Calculated properties

Cd3In2S6 (R3) by HSE06 => calculated energy gap 2.28 eV